r2SCAN meta-GGA predicts that Gd3AlC [Pm-3m] (-1.2% biaxial strain in the (001) plane) has an average DOS within approximately ±0.2 eV of the Fermi level of 0.476 states/eV per atom, an electron spin polarization in an energy window around EF of -26.15 %, a maximum local spin moment of 7.023 μ_B, an energy difference ΔE with respect to the unstrained lattice of 3.817 meV atom⁻¹ and an average of the two in-plane principal stresses (tension taken as positive) of -2.174 GPa. HSE06 hybrid DFT gives Ti2Ru [Cmcm] an average DOS within approximately ±0.2 eV of the Fermi level of 0.572 states/eV per atom. r²SCAN+rVV10 gives TiHfTaSe6 [P3m1] an average DOS within approximately ±0.2 eV of the Fermi level of 0.345 states/eV per atom. WC gives AgAl4 [I4/mmm] an average DOS within approximately ±0.2 eV of the Fermi level of 0.332 states/eV per atom. HSE06 hybrid DFT predicts that NbRuC [P3m1] has an average DOS within approximately ±0.2 eV of the Fermi level of 0.580 states/eV per atom and an average Fermi velocity of 4.814 10⁵ m/s. r2SCAN meta-GGA gives Pd2HfGe2 [I4/mmm] an average DOS within approximately ±0.2 eV of the Fermi level of 0.466 states/eV per atom. MGGAC gives FrAgF5 [C2/m] (-1% biaxial strain in the (010) plane) an average DOS within approximately ±0.2 eV of the Fermi level of 0.078 states/eV per atom. HSE06 hybrid DFT gives YSc3In4 [I4/mmm] an average DOS within approximately ±0.2 eV of the Fermi level of 0.645 states/eV per atom. LDA+SOC gives YMg2Si2 [C2/m] an average DOS within approximately ±0.2 eV of the Fermi level of 0.402 states/eV per atom. vdW-DF3-opt2 predicts that HfInSe [P4/nmm] has an average DOS within approximately ±0.2 eV of the Fermi level of 0.415 states/eV per atom. DFT (PBEsol) predicts that TiV4W [F-43m] (+2% biaxial strain in the (001) plane, other dimensions held) has an average DOS within approximately ±0.2 eV of the Fermi level of 1.609 states/eV per atom, an energy difference ΔE with respect to the unstrained lattice of 15.01 meV atom⁻¹ and an average of the two in-plane principal stresses (tension taken as positive) of 8.079 GPa. TM predicts that ZrMo3C2N2 [Pmmm] has an average DOS within approximately ±0.2 eV of the Fermi level of 0.668 states/eV per atom. r2SCAN meta-GGA predicts that Mg2AuGa3 [Pmm2] (remark: doubtful) has an average DOS within approximately ±0.2 eV of the Fermi level of 0.281 states/eV per atom. HSE06 hybrid DFT predicts that PdAl2 [Fm-3m] (+1.2% biaxial strain in the (001) plane) has an average DOS within approximately ±0.2 eV of the Fermi level of 0.331 states/eV per atom, an average Fermi velocity of 12.34 10⁵ m/s, an energy difference ΔE with respect to the unstrained lattice of 2.181 meV atom⁻¹ and an average of the two in-plane principal stresses (tension taken as positive) of 1.758 GPa. r²SCAN-L predicts that LaYCo [Immm] (at 8 GPa) (remark: doubtful: the average over energy may be far from the value at the Fermi level itself, and can even change the other way) has an average DOS within approximately ±0.2 eV of the Fermi level of 0.889 states/eV per atom. r2SCAN meta-GGA gives K3NaN4F2 [Cm] an average DOS within approximately ±0.2 eV of the Fermi level of 0.442 states/eV per atom.